Within GGA-PBEsol, ordered Sc0.6Ga0.2Al0.2N (Imm2) is found to have a minimum optical phonon frequency ω_min at the Γ point (imaginary modes negative) of 81.64 cm-1.
Within SOGGA, a neutral Mo vacancy (next to 5 S and 1 Te) in a sheet of Mo4S5Se2Te (36-atom cell) (remark: doubtful: the moment doesn't fit the electron count, so bands are partly filled on this k-mesh) is found to have a total spin magnetic moment of the cell of 1.477 μ_B and a largest on-site spin moment of 0.208 μ_B.
Within GGA-PBEsol, neutral H at an interstitial site in In6NAs5 (Cm) (36-atom host supercell, chemical potentials taken from the elemental phases) is found to have a formation energy of 0.12 eV.
A neutral Al vacancy (next to 8 Al, 2 Cu and 2 Ta) in TaMoCuAl8 (Cm) (supercell size: 33 atoms) was studied in HSE06, where its electronic DOS in a window of about ±0.4 eV centered on the Fermi energy equals 0.238 states/eV per atom.
Within GGA-PBEsol, a neutral Pd-on-Au antisite in La5Pd2Au (I4/mcm) (32-atom cell, from the pure elements) is found to have a formation energy of 0.19 eV.
Cd replacing Cu in Cu2ZnSnS4 (I-42m) (1 out of 10) was studied in MS-PBEl, where its calculated gap between the highest occupied and lowest unoccupied levels equals 0.000 eV.
Au replacing Mg (site 4 of 5) in ordered Mg3In0.75Ga0.25 (P4/mmm) (1 out of 48) was studied in GGA-PBEsol, where its energy of substitution equals -0.78 eV.
Within PET-OMat-S (machine-learned potential), Ag5Cu2 (R-3m) is found to have a V/N of 16.2 Å³ per atom.